r2SCAN+rVV10 run on Yb3O4Br (space group Cmcm) (remark: the magnetic order is undecided) finished: largest atomic moment = 0.95 μB, magnetisation = 0.27 T, lead of parallel spins over the best other order = 1 meV per magnetic atom
r2SCAN+rVV10 run on CsIrO4 (space group Ima2) finished: net magnetic moment = 0.00 μB/atom
r²SCAN run on Mg3NbGa3 (space group R-3m) finished: density = 4.58 g/cm³, energy above competing phases = 165 meV/atom, cohesive energy = 2.94 eV/atom, states at Fermi level = 0.28 per eV per atom
r²SCAN run on BaCoS2 (space group Pmmn) finished: net magnetic moment = 0.00 μB/atom
TASK run on Li4SnS4 (lithium orthothiostannate) (space group I41) finished: calculated band gap = 3.73 eV; vs measured: Li4SnS4 (orthorhombic, Pnma): band gap = 3.54 eV
the learned potential PET-OMATPES, at its own relaxed structure and not DFT's run on Hf5CoIn3 (space group P63/mcm) finished: volume, as a learned potential alone relaxes it = 20.54 Å³ per atom, formation energy, as a learned potential alone relaxes it = -0.228 eV per atom, energy above rivals, as a learned potential alone relaxes it = 56 meV per atom
GGA-PBE run on Bi2O2Se (bismuth oxyselenide) (space group I4/mmm) finished: density = 9.18 g/cm³, energy above competing phases = -27 meV/atom, cohesive energy = 3.74 eV/atom
r2SCAN+rVV10 run on CoMnTe2 (space group Pccm) finished: largest atomic moment = 4.04 μB, magnetisation = 0.00 T
r2SCAN+rVV10 run on Cs2RbP7 (space group Cm) finished: density = 2.84 g/cm³, cohesive energy = 3.21 eV/atom
r²SCAN run on Mg2AsI (space group R-3m) finished: calculated least direct gap = 2.24 eV
GGA-PBE run on Rb3Au2I5 (space group C2/m) finished: calculated band gap = 2.90 eV
r²SCAN run on NaPb3 (space group I4/mmm) finished: formation energy = -0.16 eV/atom
r²SCAN run on La2NiFeO6 (space group R-3) finished: formation energy = -2.64 eV/atom
r2SCAN+U run on Co3TeO6 (tricobalt tellurate) (space group R3) finished: shear modulus = 63 GPa, Young's modulus = 169 GPa
HSE run on Sr2Be3O5 (space group P321) finished: calculated band gap = 4.83 eV
GGA-PBE run on Re3S3ICl2 (space group P-1) finished: volume = 30.8 Å³/atom
GGA-PBE run on Ta2Ni2SiP (space group P21/m) finished: calculated band gap = 0.00 eV
GGA-PBE run on TlTaO3 (space group R-3) finished: formation energy = -2.27 eV/atom
PBEsol+DMFT at 600 K with a fixed double counting, paramagnetic run on MnCoSi2 (space group P21), double counting: fixed, kelvin: 600 finished: paramagnet's gap by DMFT = 0.0 eV, mass enhancement by DMFT = 1.6, electronic heat capacity coefficient γ by DMFT, per formula unit = 11.0 mJ/(mol K²), paramagnet's largest lasting local moment along one axis by DMFT = 0.6 μB, largest instantaneous local moment along one axis by DMFT = 1.92 μB
GGA-PBE run on KCuCrSe3 (space group Cmcm) finished: largest atomic moment = 2.69 μB, magnetisation = 0.20 T, size of the spin polarisation at Fermi level = 64 %, lead of parallel spins over the best other order = 2 meV per magnetic atom
r²SCAN run on Na2CoVO4 (space group Pc) finished: calculated least direct gap = 0.29 eV
r2SCAN+rVV10 run on LiSbSe2 (space group C2/c) finished: density = 5.05 g/cm³, energy above competing phases = -3 meV/atom, cohesive energy = 3.17 eV/atom, states at Fermi level = 0.02 per eV per atom
the learned potential PET-OMATPES, at its own relaxed structure and not DFT's run on Ce2Mn6Cu2Al9 (space group R-3m) finished: volume in a learned potential, at its own relaxed structure = 16.65 Å³ per atom, formation energy in a learned potential, at its own relaxed structures = -0.314 eV per atom, energy above rivals in a learned potential, at its own relaxed structures = 102 meV per atom
r²SCAN run on LuPdB (space group P63/mmc) finished: formation energy = -0.46 eV/atom